Nb6CuAsP [P-6] (+2.4% equibiaxial strain in (0001)) was studied in OFR2, where its density of states within about 0.2 eV of the Fermi energy equals 0.871 states/eV per atom.
Within LDA, Mn2CoS2O4 [Cm] (uniaxial [010] strain of +1.6%, laterally clamped) is found to have a density of states within about 0.2 eV of the Fermi energy of 0.420 states/eV per atom, an electron spin polarization in an energy window around EF of 72.31 % and a largest local spin magnetic moment μ_spin of 2.681 μ_B.